DFT results

1. trigonal Tl2WO4 (P-3m1): r2SCAN+rVV10 net magnetic moment 0.00 μB/atom